[r2SCAN+rVV10] PbAgCsF6 in P312, Ga_Pb defect, dopant: Ga, 25%: M_tot per cell = 1 μB, largest atomic spin magnetic moment = 0.290 μB
[vdW-DF-C09] cotunnite hafnia, Co_Hf defect, dopant: Co, 25%: M_tot per cell = 1 μB, largest atomic spin magnetic moment = 0.792 μB
[r2SCAN meta-GGA] Ni4CaO8 in R-3m, Si_O defect (site 1 of 2), substitution level 1/16 (remark: doubtful: the moment doesn't fit the electron count, so bands are partly filled on this k-mesh): M_tot per cell = 8.424 μB, largest atomic spin magnetic moment = 1.542 μB
[r2SCAN+D3(BJ)-ATM] ZnAuRbS2 in C2/m, Br_S defect, substitution level 1/12: M_tot per cell = 1 μB, largest atomic spin magnetic moment = 0.194 μB